Simulation summary

Task: estimate the r2SCAN result for the (100) surface of Ta2Si (ditantalum silicide) in I4/mcm (outermost layer a half layer of Ta, subsurface Si and, on the other side, outermost layer a half layer of Ta, subsurface Ta).
Answer: averaged surface energy E_surf 3.23 J/m^2 and average isotropic surface stress (positive = tensile) 2.2 N/m

Task: estimate the r2SCAN result for the (010) surface of Gd2Ti2O7 (gadolinium titanate) in C2/m (outermost layer Gd, subsurface 2 O).
Answer: energy of filled surface states above the top of the valence band 0.27 eV and direction-averaged surface stress (tensile positive) -0.1 N/m